SiO2 on pseudomorphic Si0.75Ge0.25(001) with the in-plane lattice constant of Si, Si dangling bond (backed by two Si and one Ge, a centre of the Pb family) near the interface, 0.9 Å into the Si0.75Ge0.25 from interface 1, total charge 0, reaction: Si-H + HF → Si-F + H2
functional: r2SCAN + transition-state theory with a kT/h prefactor
remark: one path at one site in one model; the products have a lower arrangement; not checked against measurements
log10 k_−1 (k_−1 in s⁻¹, reverse step, ZPE-corrected) at 125 °C: -12.0
log10 k_−1 (k_−1 in s⁻¹, reverse step, ZPE-corrected) at 400 °C: -1.6

C dangling bond back-bonded to three Si atoms near the interface of SiO2 on the polar (0001) and (000-1) faces of 4H-SiC, 0.8 Å into the 4H-SiC from interface 2, the C face, (000-1), of 4H-SiC against SiO2, total charge +1, reaction: C-H + H in a bond of the channel → bare C + H2
functional: HISS + transition-state theory with a kT/h prefactor
remark: one path at one site in one model; an end point may not be fully relaxed; more than one step, with one saddle converged; the same calculation in HSE06 missed its lab check
log10 k_−1 (k_−1 in s⁻¹, reverse step, ZPE-corrected) at 125 °C: 7.3
log10 k_−1 (k_−1 in s⁻¹, reverse step, ZPE-corrected) at 400 °C: 9.8

a Si dangling bond (backed by two Si and one O) near the interface of SiO2 on Si(001), 1.2 Å into the Si from interface 1, total charge 0, reaction: Si• + H2S → Si-SH + H
functional: r2SCAN + transition-state theory with a kT/h prefactor
remark: one path at one site in one model; the bonds that change differ from those named; the released atom ends up bonded, not free; not checked against measurements
log10 k_−1 (k_−1 in s⁻¹, reverse step, ZPE-corrected) at 125 °C: 1.2
log10 k_−1 (k_−1 in s⁻¹, reverse step, ZPE-corrected) at 400 °C: 6.2